{"compound": "rhombohedral LaY", "space_group": "R3m, rhombohedral", "system": "Cᵢ[0] defect, 24-atom cell, Y-rich", "method": "PBE", "defect formation energy [eV]": -0.50}
{"compound": "wurtzite CdS(10-10)", "space_group": "P6₃mc, hexagonal", "system": "3.6 Å film", "method": "PBE0@PBE", "EA [eV]": 3.10, "expt.": "CdS (P63mc): electron affinity = 4.5 eV"}